Within r2SCAN+U shifted to the HSE06 gap, orthorhombic CrIn2RbF6 [Pnnm] is found to have an index of refraction for a-polarized light (589 nm) of 1.76, a RI at 589 nm (along b) of 1.79 and a refractive index at 589 nm for light polarized along c of 1.80.
Within r2SCAN+rVV10 shifted to the HSE06 gap, monoclinic NaGeAs3 [P2_1/m] is found to have a 589 nm refractive index for polarization 27° off the c-axis of 3.05, a refractive index for 589 nm light polarised at an angle of 41° to the a-axis of 3.82 and a RI at 589 nm (along b) of 4.07.
Fe5(PO4)2(P2O7)2 [P21] was studied in r2SCAN+U shifted to the HSE06 gap, where its RI at 589 nm (along b) equals 1.82, its 589 nm refractive index for polarization 6° off the c-axis equals 1.83 and its refractive index at 589 nm for light polarized almost perpendicular to the bc plane equals 1.85.
Within r2SCAN+U shifted to the HSE06 gap, triclinic V2P3O11 [P-1] is found to have a 589 nm refractive index for polarization 30° off the c-axis of 0.84, a refractive index for 589 nm light polarised at an angle of 24° to the a-axis of 1.47 and a 589 nm refractive index along an indicatrix axis inclined at 43° to b of 1.68.
Within r2SCAN+rVV10 shifted to the HSE06 gap, monoclinic C6H12N2S4 [C2/m] is found to have a RI at 589 nm (along b) of 1.64, a refractive index for 589 nm light polarised at an angle of 26° to the a-axis of 1.98 and a 589 nm refractive index for polarization 53° off the c-axis of 2.23.
Within r2SCAN+rVV10 shifted to the HSE06 gap, monoclinic PbXe3F18As2 [C2/m] is found to have a 589 nm refractive index for polarization 23° off the c-axis of 1.62, a RI at 589 nm (along b) of 1.63 and a refractive index for 589 nm light polarised at an angle of 13° to the a-axis of 1.75.
orthorhombic CaHAsO4·H2O [Pbcn] was studied in r2SCAN+rVV10 shifted to the HSE06 gap, where its index of refraction for a-polarized light (589 nm) equals 1.63, its RI at 589 nm (along b) equals 1.67 and its refractive index at 589 nm for light polarized along c equals 1.65. As measured, CaHAsO4·H2O (Pbcn) has a refractive index of 1.602 (haidingerite, at 589 nm, single value).
triclinic C6H16N2O7P2Zn [P-1] was studied in r2SCAN+rVV10 shifted to the HSE06 gap, where its 589 nm refractive index along an indicatrix axis inclined at 31° to b equals 1.62, its 589 nm refractive index for polarization 48° off the c-axis equals 1.63 and its refractive index for 589 nm light polarised at an angle of 35° to the a-axis equals 1.64.